Simulation summary

the cadmium mercury zinc sulfide Cd2HgZnS4 (P-4m2) was studied in Stillinger-Weber (force field), where its volume equals 23.5 Å³/atom.
Within DFT (r2SCAN), the rubidium lithium hydride RbLi2H3 (Immm) is found to have a volume of 13.3 Å³/atom.